Compound  Case  Functional  Result
C–Sc pair (neutral atoms, isolated)  lowest electronic state found  scalar-relativistic r2SCAN  HOMO eigenvalue at an interatomic distance of 0.35 Å -4.31 eV; HOMO eigenvalue at an interatomic distance of 0.4 Å -3.44 eV; HOMO eigenvalue at an interatomic distance of 0.45 Å -2.15 eV; HOMO eigenvalue at an interatomic distance of 0.5 Å -1.22 eV; HOMO eigenvalue at an interatomic distance of 0.6 Å -2.48 eV; HOMO eigenvalue at an interatomic distance of 0.7 Å -2.54 eV
Ca–Rh pair (neutral atoms, isolated)  lowest electronic state found  scalar-relativistic r2SCAN  HOMO eigenvalue at an interatomic distance of 1.2 Å -3.06 eV; HOMO eigenvalue at an interatomic distance of 1.3 Å -2.97 eV; HOMO eigenvalue at an interatomic distance of 1.4 Å -2.94 eV; HOMO eigenvalue at an interatomic distance of 1.5 Å -2.99 eV; HOMO eigenvalue at an interatomic distance of 1.6 Å -3.09 eV; HOMO eigenvalue at an interatomic distance of 1.8 Å -3.34 eV
Ge–Cs pair (neutral atoms, isolated)  lowest electronic state found  scalar-relativistic r2SCAN  HOMO eigenvalue at an interatomic distance of 1.3 Å -3.23 eV; HOMO eigenvalue at an interatomic distance of 1.4 Å -3.23 eV; HOMO eigenvalue at an interatomic distance of 1.5 Å -3.21 eV; HOMO eigenvalue at an interatomic distance of 1.6 Å -3.16 eV; HOMO eigenvalue at an interatomic distance of 1.8 Å -3.04 eV; HOMO eigenvalue at an interatomic distance of 2 Å -2.90 eV
Cl–Tc pair (neutral atoms, isolated)  lowest electronic state found  scalar-relativistic r2SCAN  HOMO eigenvalue at an interatomic distance of 2 Å -4.07 eV
Al–In pair (neutral atoms, isolated)  lowest electronic state found  scalar-relativistic r2SCAN  HOMO eigenvalue at an interatomic distance of 1.8 Å -5.15 eV; HOMO eigenvalue at an interatomic distance of 2 Å -4.85 eV; HOMO eigenvalue at an interatomic distance of 2.2 Å -4.58 eV; HOMO eigenvalue at an interatomic distance of 2.4 Å -4.36 eV
B–Te pair (neutral atoms, isolated)  lowest electronic state found  scalar-relativistic r2SCAN  HOMO eigenvalue at an interatomic distance of 0.15 Å -2.22 eV; HOMO eigenvalue at an interatomic distance of 0.2 Å -1.33 eV; HOMO eigenvalue at an interatomic distance of 0.25 Å -2.16 eV; HOMO eigenvalue at an interatomic distance of 0.3 Å -2.07 eV; HOMO eigenvalue at an interatomic distance of 0.35 Å -1.33 eV; HOMO eigenvalue at an interatomic distance of 0.4 Å -2.53 eV
Al–Au pair (neutral atoms, isolated)  lowest electronic state found  scalar-relativistic r2SCAN  HOMO eigenvalue at an interatomic distance of 1.2 Å -4.06 eV; HOMO eigenvalue at an interatomic distance of 1.3 Å -4.32 eV; HOMO eigenvalue at an interatomic distance of 1.4 Å -4.46 eV; HOMO eigenvalue at an interatomic distance of 1.5 Å -4.58 eV; HOMO eigenvalue at an interatomic distance of 1.6 Å -4.70 eV; HOMO eigenvalue at an interatomic distance of 1.8 Å -4.91 eV
Be–Ca pair (neutral atoms, isolated)  lowest electronic state found  scalar-relativistic r2SCAN  HOMO eigenvalue at an interatomic distance of 0.3 Å -3.44 eV; HOMO eigenvalue at an interatomic distance of 0.35 Å -2.33 eV; HOMO eigenvalue at an interatomic distance of 0.4 Å -2.40 eV; HOMO eigenvalue at an interatomic distance of 0.45 Å -3.57 eV; HOMO eigenvalue at an interatomic distance of 0.5 Å -3.47 eV; HOMO eigenvalue at an interatomic distance of 0.6 Å -4.09 eV
Y–Zr pair (neutral atoms, isolated)  lowest electronic state found  scalar-relativistic r2SCAN  HOMO eigenvalue at an interatomic distance of 1.3 Å -3.25 eV; HOMO eigenvalue at an interatomic distance of 1.4 Å -3.02 eV; HOMO eigenvalue at an interatomic distance of 1.5 Å -2.83 eV; HOMO eigenvalue at an interatomic distance of 1.6 Å -2.73 eV; HOMO eigenvalue at an interatomic distance of 1.8 Å -2.62 eV; HOMO eigenvalue at an interatomic distance of 2 Å -2.60 eV
Cr–Mn pair (neutral atoms, isolated)  lowest electronic state found  scalar-relativistic r2SCAN  HOMO eigenvalue at an interatomic distance of 0.5 Å -4.00 eV; HOMO eigenvalue at an interatomic distance of 0.6 Å -3.02 eV; HOMO eigenvalue at an interatomic distance of 0.7 Å -3.00 eV; HOMO eigenvalue at an interatomic distance of 0.8 Å -3.16 eV; HOMO eigenvalue at an interatomic distance of 0.9 Å -3.30 eV; HOMO eigenvalue at an interatomic distance of 1 Å -3.37 eV
Ga–Sr pair (neutral atoms, isolated)  lowest electronic state found  scalar-relativistic r2SCAN  HOMO eigenvalue at an interatomic distance of 1.2 Å -2.86 eV; HOMO eigenvalue at an interatomic distance of 1.3 Å -2.82 eV; HOMO eigenvalue at an interatomic distance of 1.4 Å -2.76 eV; HOMO eigenvalue at an interatomic distance of 1.5 Å -2.68 eV; HOMO eigenvalue at an interatomic distance of 1.6 Å -2.57 eV; HOMO eigenvalue at an interatomic distance of 1.8 Å -3.20 eV
Si–Ni pair (neutral atoms, isolated)  lowest electronic state found  scalar-relativistic r2SCAN  HOMO eigenvalue at an interatomic distance of 1.8 Å -4.80 eV
an isolated pair of neutral Mo and I atoms  lowest electronic state found  scalar-relativistic r2SCAN  HOMO eigenvalue at an interatomic distance of 0.8 Å -3.18 eV; HOMO eigenvalue at an interatomic distance of 0.9 Å -4.11 eV; HOMO eigenvalue at an interatomic distance of 1 Å -4.55 eV; HOMO eigenvalue at an interatomic distance of 1.1 Å -4.57 eV; HOMO eigenvalue at an interatomic distance of 1.2 Å -4.29 eV; HOMO eigenvalue at an interatomic distance of 1.3 Å -4.05 eV
In–Os pair (neutral atoms, isolated)  lowest electronic state found  scalar-relativistic r2SCAN  HOMO eigenvalue at an interatomic distance of 0.9 Å -6.14 eV; HOMO eigenvalue at an interatomic distance of 1 Å -5.83 eV; HOMO eigenvalue at an interatomic distance of 1.1 Å -5.64 eV; HOMO eigenvalue at an interatomic distance of 1.2 Å -5.37 eV; HOMO eigenvalue at an interatomic distance of 1.3 Å -5.12 eV; HOMO eigenvalue at an interatomic distance of 1.4 Å -4.99 eV
an isolated pair of neutral Ga and Ge atoms  lowest electronic state found  scalar-relativistic r2SCAN  HOMO eigenvalue at an interatomic distance of 0.6 Å -2.05 eV; HOMO eigenvalue at an interatomic distance of 0.7 Å -2.05 eV; HOMO eigenvalue at an interatomic distance of 0.8 Å -7.07 eV; HOMO eigenvalue at an interatomic distance of 0.9 Å -6.88 eV; HOMO eigenvalue at an interatomic distance of 1 Å -6.48 eV; HOMO eigenvalue at an interatomic distance of 1.1 Å -6.41 eV
Na–Mg pair (neutral atoms, isolated)  lowest electronic state found  scalar-relativistic r2SCAN  HOMO eigenvalue at an interatomic distance of 2.4 Å -2.90 eV; HOMO eigenvalue at an interatomic distance of 2.6 Å -2.93 eV; HOMO eigenvalue at an interatomic distance of 2.8 Å -2.96 eV; HOMO eigenvalue at an interatomic distance of 3 Å -3.00 eV